Formula & Symmetry & System & Method & Remark & Result \\
\hline
PtAsF & P3m1, No. 156 & atomically thin sheet, N = 2 layers & r2SCAN+rVV10 & doubtful & electron affinity 4.33 eV \\
SnSb$_{2}$Te$_{4}$ & - & atomically thin sheet & optB88-vdW & - & ionization energy 5.08 eV \\